DFT results

Within MACE-MPA-0 (machine-learned potential), the Ti-W-Mn compound TiWMn4 (F-43m) is found to have a shear modulus (Hill average) of 62.90 GPa, a Young's modulus (Hill average) of 170.9 GPa, an elastic constant C11 of 274.5 GPa, an elastic constant C12 of 165.1 GPa, an elastic constant C44 of 69.04 GPa and a Poisson's ratio (Hill average) of 0.359. Ba4Au2BiP (barium gold bismuth phosphide) (Pmmm) was studied in DFT (PBEsol), where its shear modulus (Hill average) equals 21.51 GPa, its Young's modulus (Hill average) equals 54.54 GPa, its elastic constant C11 equals 66.06 GPa, its elastic constant C12 equals 27.43 GPa, its elastic constant C13 equals 22.85 GPa and its elastic constant C33 equals 73.92 GPa.